First-principles data

formula	space group	case	method	remark	total spin magnetic moment of the cell [μ_B]	maximum site-projected spin moment [μ_B]
MnTiBa$_{2}$O$_{6}$	Fm$\bar{3}$m	neutral vacant oxygen site, supercell of 30 atoms	PBEsol	not the ground state; doubtful: the moment doesn't fit the electron count, so bands are partly filled on this k-mesh	9.386	3.249